Crystal	Symmetry	Functional	Remark	Magnetic moment [μB per atom]
rhombohedral Hf₃O	R3̄c, rhombohedral	GGA-PBEsol	-	0.00
monoclinic Bi₂CdAu₂Cs₂	C2/m, monoclinic	r2SCAN meta-GGA	-	0.00
monoclinic VNbCr₂LiO₈	Cc, monoclinic	r2SCAN+U	the magnetic order is undecided	0.00
tetragonal Cu₂Mg₅As₄	P4̄m2, tetragonal	r2SCAN meta-GGA	-	0.00
CuSn2Bi3	Imm2	r2SCAN+rVV10	-	0.00
orthorhombic RhAcO₃	Pnma, orthorhombic	r2SCAN meta-GGA	-	0.00
tetragonal lithium scandate	I4₁/amd, tetragonal	r2SCAN meta-GGA	-	0.00
stishovite (SiO2)	P42/mnm	PBE0	-	0.00
Ti4CO4	P-3	r2SCAN+rVV10	-	0.00
spinel Sc₂ZnSe₄	-	r2SCAN meta-GGA	-	0.00
orthorhombic tantalum dioxide	Immm, orthorhombic	r2SCAN+rVV10	-	0.00
monoclinic Zr₂GeO₆	C2/c, monoclinic	r2SCAN+rVV10	-	0.00
NiAuSn2Bi4	R-3m	r2SCAN+rVV10	-	0.00
monoclinic MnAg₂Se₃S	Pc, monoclinic	r2SCAN+rVV10	-	0.00
tetragonal TaOsMg₂K₄O₆F₆	P4/mmm, tetragonal	r2SCAN meta-GGA	-	0.00
orthorhombic MoFeMgO₄	Imma, orthorhombic	r2SCAN+U	-	0.00